single H atom on RhAl(110) (Al/Rh termination) with 3.0 preadsorbed PF3 per nm², 1.01 nm² cell
functional: r²SCAN+rVV10//rev-vdW-DF2
remark: the same calculation in rev-vdW-DF2 missed its lab check on clean surfaces
formation energy (against H2(g)): -0.59 eV
change in adsorption energy from the clean surface (positive if weaker): 0.01 eV

H at an interstitial site in amorphous In-Ga-Zn oxide (In:Ga:Zn = 1:1:2 at. ratio), mean over 6 sites with 2 Zn around the site, Fermi level at the conduction band minimum, against ½H2
functional: hybrid DFT (HSE06)
remark: a learned potential made the glass; not checked against measurements
formation energy (charge -1, counting only the hydride at -1): 0.88 eV

interstitial H in amorphous In-W oxide (In:W = 14:1), mean over sites, Fermi level at the conduction band minimum, against ½H2
functional: HISS
remark: a learned potential made the glass; not checked against measurements; single trapped electrons weren't searched, and may be lower in hybrids; some of its traps are shallow in r2SCAN, and may ionise in a larger cell
formation energy (charge -1): 0.41 eV

NH2 adsorbed on Rh(111) precovered with 1.3 hfac per nm², 1.57 nm² cell, hfac: hexafluoroacetylacetonate
functional: rev-vdW-DF2
remark: this method missed its lab check on clean surfaces
formation energy (against NH3(g) and H2(g)): -0.72 eV

Si vacancy near the interface of HfO2/SiO2 on Si (110), 2.8 Å into the Si from interface 1, the upper (110) face of Si against SiO2, at a site bonded to 4 Si, Fermi level at the VBM of Si, against Si
functional: hybrid DFT (HSE06)
remark: one site in one model; includes a wider rearrangement of the stack; not converged with the cell's size; not checked against measurements
formation energy (charge +2): 2.61 eV

one F atom replacing one O atom in amorphous In-Ga oxide (In:Ga atomic ratio 3:1), at an O site originally bonded to Ga at 1.93 Å, Ga at 1.93 Å, In at 2.13 Å, Fermi level at the conduction band minimum, against ½F2 and ½O2
functional: HISS
remark: a learned potential made the glass; not checked against measurements; one site in one model
formation energy (charge +1): -0.94 eV

SiHI2 adsorbed on Si-terminated tetragonal WSi2(112) precovered with 6.4 Br per nm², 1.24 nm² cell
functional: r²SCAN+rVV10//rev-vdW-DF2
remark: the same calculation in rev-vdW-DF2 missed its lab check on clean surfaces; the surface itself rearranges; the layer rearranges into a higher form than its reference, and a lower one may exist; the layer has a lower arrangement that the search missed
formation energy (against HI(g), SiH4(g) and H2(g)): -1.59 eV

Ti(CH3CH(CH3)O)3 adsorbed on Si/Ti-terminated C54-TiSi2(131) (axes a < b < c)
functional: rev-vdW-DF2
remark: this method missed its lab check
formation energy (against Ti(s), CH4(g), H2O(g) and H2(g)): -1.08 eV

single H atom on NiSi(111) (Ni/Si termination) with 7.8 preadsorbed Ni per nm², 1.16 nm² cell
functional: optB88-vdW//rev-vdW-DF2
remark: the same calculation in rev-vdW-DF2 missed its lab check on clean surfaces
formation energy (against H2(g)): -0.61 eV
change in adsorption energy from the clean surface (positive if weaker): 0.01 eV

cyclo[CCHCHCHCH] adsorbed on Si-terminated PtSi(011) (axes b < a < c) precovered with 15.8 Si per nm², 1.58 nm² cell
functional: optB88-vdW//rev-vdW-DF2
remark: the same calculation in rev-vdW-DF2 missed its lab check on clean surfaces; the surface itself rearranges; the search may have missed a lower arrangement of the layer
formation energy (against CH4(g) and H2(g)): 4.99 eV
change in adsorption energy from the clean surface (positive if weaker): -0.30 eV

BH2 adsorbed on the Ir(111) surface with 3.1 preadsorbed acetylacetonate ligands per nm², 1.61 nm² cell, acac: acetylacetonate
functional: r²SCAN+rVV10//rev-vdW-DF2
remark: the same calculation in rev-vdW-DF2 missed its lab check on clean surfaces; the layer rearranges into a lower form than its reference; an adsorbed state may be short-lived; the layer has a lower arrangement that the search missed; the search may have missed a lower arrangement of the layer
formation energy (against BH3(g) and H2(g)): -2.09 eV

interstitial O near the interface of Al2O3 on cation-terminated In0.5Ga0.5As(001), 0.7 Å into the In0.5Ga0.5As from interface 2, the lower cation-terminated (001) face of In0.5Ga0.5As against Al2O3, bonded to 1 As + 1 In at charge +2, bonded to 1 Al + 1 Ga + 1 In at charge -2, Fermi level at the VBM of In0.5Ga0.5As, against O2 molecules
functional: HISS
remark: one site in one model; includes a wider rearrangement of the stack; the defect moves or rebonds away from this site; a charge may be bound only by the small cell; its depth differs with its charge; not checked against measurements
formation energy (charge -2): 0.03 eV

interstitial carbon close to the interface of SiO2 with the (1-100) face of 4H-SiC, 5.1 Å into the amorphous SiO2 from interface 2, bonded to 1 O + 1 Si at charge +2, bonded to 1 O + 2 Si at charge -2, Fermi level at the VBM of 4H-SiC, against graphite
functional: HISS
remark: one site in one model; includes a wider rearrangement of the stack; its depth differs with its charge; not checked against measurements
formation energy (charge -1): 8.17 eV
formation energy (charge -2): 13.30 eV

H_i defect in amorphous In-Sc oxide, cation ratio In:Sc = 5:1, mean over sites, Fermi level at the conduction band minimum, against ½H2
functional: DFT (r2SCAN)
remark: a learned potential made the glass; not checked against measurements
formation energy (charge +1): -0.93 eV
formation energy (charge -1, counting only the hydride at -1): 1.26 eV

cyclo[CH2CH2CH2CH2CH] on D0₂₃ ZrAl3(110) with Al termination
functional: RPBE//rev-vdW-DF2
remark: the same calculation in rev-vdW-DF2 missed its lab check
formation energy (against CH4(g) and H2(g)): 4.89 eV

CHOH on Ru(0001) with 1.3 chd nm⁻² preadsorbed, 1.59 nm² cell, chd: 1,3-cyclohexadiene
functional: rev-vdW-DF2
remark: this method missed its lab check on clean surfaces; an adsorbed state may be short-lived; the search may have missed a lower arrangement of the layer
formation energy (against CH4(g), H2O(g) and H2(g)): 1.16 eV

germanium interstitial (Ge_i) in the vicinity of the interface between HfO2/SiO2 and Si0.75Ge0.25(001) coherently strained to silicon, 0.3 Å into the Si0.75Ge0.25 from interface 4, the lower (001) face of Si0.75Ge0.25 against SiO2, bonded to 3 Ge + 2 Si at charge +2, bonded to 1 Ge + 1 H + 1 Si at charge -1, Fermi level at the VBM of Si0.75Ge0.25, against Ge
functional: hybrid DFT (HSE06)
remark: one site in one model; the defect moves or rebonds away from this site; not checked against measurements
formation energy (charge 0): 2.13 eV
formation energy (charge -1): 3.57 eV

interstitial carbon close to the interface of Al2O3 with the (0001) face of 4H-SiC, 0.6 Å into the amorphous Al2O3 from interface 2, the C face, (000-1), of 4H-SiC against Al2O3, bonded to 1 C + 1 O at charge +2, bonded to 1 Al + 1 C + 1 O at charge -4, Fermi level at the VBM of 4H-SiC, against graphite
functional: hybrid DFT (HSE06)
remark: one site in one model; includes a wider rearrangement of the stack; not checked against measurements
formation energy (charge 0): -0.18 eV
formation energy (charge -1): 2.81 eV

Cu(CH3C(O)CHC(CH2)O)(P(CH3)3) adsorbed on Al/Cu-terminated θ-CuAl2(101)
functional: RPBE//rev-vdW-DF2
remark: the same calculation in rev-vdW-DF2 missed its lab check; some starts fell apart, so it may be short-lived
formation energy (against Cu(s), CH4(g), H2O(g), PH3(g) and H2(g)): 7.60 eV

CH3CH2CH2 adsorbed on the Si-terminated Mo5Si3(110) surface
functional: RPBE//rev-vdW-DF2
remark: the same calculation in rev-vdW-DF2 missed its lab check
formation energy (against CH4(g) and H2(g)): 2.33 eV

N_i point defect near the interface of a-SiO2 on a-InGaZnO4, 1.8 Å into the amorphous InGaZnO4 from interface 2, bonded to 1 Ga + 2 O at charge +3, bonded to 1 In + 1 O + 1 Si + 1 Zn at charge -1, Fermi level at the VBM of amorphous InGaZnO4, against N2 molecules
functional: HISS
remark: one site in one model; not converged with the cell's size; not checked against measurements
formation energy (charge +3): -2.89 eV
formation energy (charge +2): -1.41 eV

substitutional N on the O site near the interface of Al2O3 on Al0.25Ga0.75N(0001), 1.0 Å into the amorphous Al2O3 from interface 1, the Ga face, (0001), of Al0.25Ga0.75N against Al2O3, at a site bonded to 2 Al + 1 Ga, Fermi level at the VBM of Al0.25Ga0.75N, against N2 molecules and O2 molecules
functional: HISS
remark: one site in one model; not converged with the cell's size; not checked against measurements
formation energy (charge +1): 3.60 eV

In on Hf's site near the interface of amorphous HfO2 on amorphous InGaZnO4, 5.7 Å into the amorphous HfO2 from interface 1, at a site bonded to 7 O, Fermi level at the VBM of amorphous InGaZnO4, against tetragonal In and hcp Hf
functional: hybrid DFT (HSE06)
remark: one site in one model; not converged with the cell's size; a hybrid's energy for a metal is a doubtful reference; not checked against measurements
formation energy (charge +1): 5.47 eV

CH3C(CH)NH2* on Pt(111)
functional: RPBE//rev-vdW-DF2
remark: the same calculation in rev-vdW-DF2 missed its lab check
formation energy (against CH4(g), NH3(g) and H2(g)): 3.54 eV